Calculated properties

Compound, Symmetry, Functional, Result
TiMo3S4Te4, P3m1, N12-SX, D(E) averaged from about 0.4 eV below to about 0.4 eV above EF 0.199 states/eV per atom
Cd2BiSbO6, R-3, HISS, ΘD (elastic) 422.9 K